Computed values

| Compound | Symmetry | System | Functional | Result | measured |
|---|---|---|---|---|---|
| Ba3Al2As4 | Pnma | - | r2SCAN+rVV10 | volume 29 Å³/atom | - |
| monoclinic RuNa₇K₈C₁₆ | Pm | - | r2SCAN0 | formation energy 0.2 eV/atom | - |
| tetragonal CuAcSb₂ | I4/mmm | (114) surface plane | PBEsol | surface energy 0.8 J/m2 | - |
| hexagonal WZnN₂ | P6₃mc | - | r2SCAN | volume 11 Å³/atom | - |
| triclinic Cd₄Hg₆AgGdTe₄Se₈ | P1 | (11̄0) surface plane | r2SCAN+rVV10 | surface energy 0.3 J/m2 | - |
| tetragonal Al₄Ga₇AgTi₄ | P4/mmm | - | r2SCAN | formation energy -0.4 eV/atom | - |
| Tl2Mg12Zn12Te13Se13 | P1 | (010) surface | r2SCAN | surface energy 0.4 J/m2 | - |
| MgV2N3 | Cm | - | r2SCAN | formation energy -1.2 eV/atom | - |
| tetragonal Al₂Be₃P₄ | I4̄2m | - | r2SCAN | theoretical band gap 0.9 eV | - |
| ilmenite-type MnGeO₃ | - | ion: Cu, by: interstitial, directions: 1 | a learned potential (on structures that it relaxed and DFT didn't) | migration barrier for interstitial Cu along the easiest path, by a learned potential 1.61 eV | - |
| monoclinic OsIr₅Ni₁₀Te₃₂ | C2 | - | r2SCAN | density 8.28 g/cm³; energy above competing phases 17 meV/atom; cohesive energy 3.64 eV/atom; states at Fermi level 0.39 per eV per atom | - |
| LiTa3O8 | C2/c | - | r2SCAN | density 8.18 g/cm³; energy above competing phases -10 meV/atom; cohesive energy 7.05 eV/atom | - |
| rhombohedral Rh₂Ni₁₃O₁₆ | R3̄m | - | r2SCAN+U | theoretical band gap 2.1 eV | - |
| tetragonal Al₅Zn₃Be₂As₅Te₅ | P4̄ | - | HSE06 | theoretical band gap 2.4 eV | - |
| ThGeO4 | I41/amd | - | HSE06 | theoretical least direct gap 6.01 eV; density 7.13 g/cm³ | density = 7.08 g/cm³ (zircon (β), directly measured density) |
| monoclinic Sn₃CaF₁₂ | C2/m | - | r2SCAN | density 3.51 g/cm³; cohesive energy 4.35 eV/atom | - |